First-principles data

According to PBE, monoclinic Ba2TiO4 has a formation energy per atom of -3.0 eV atom⁻¹. Experimentally, it has a formation enthalpy of -2243 kJ/mol (298 K).
At the PBE level, triclinic RuP4 shows a formation energy per atom of -0.5 eV atom⁻¹.
According to r2SCAN+D3, Rb2Zn3(SeO3)4 (P21/c) has a formation energy per atom of -1.3 eV atom⁻¹.
According to vdW-DF2, orthorhombic As2O5 has a formation energy per atom of -1.0 eV atom⁻¹. Experiment gives it a formation enthalpy of -221.1 kcal/mol (298 K).